LAK on r2SCAN geometries predicts that a Ga atom (bonded to 4 O; 2.33 Å from the defect) at interstitial H (charge +1; as a hydroxyl; nearest metals Ga at 2.3 Å, Zn at 2.5 Å, Zn at 2.7 Å, In at 2.8 Å and In at 3.5 Å) in melt-quenched amorphous InGaZnO₄ (quench rate 270 K/ps) (remark: such values missed their lab check; a learned potential made the glass; includes a lasting rearrangement of the glass) has a ⁷¹Ga quadrupolar coupling constant C_Q of 6.6 MHz.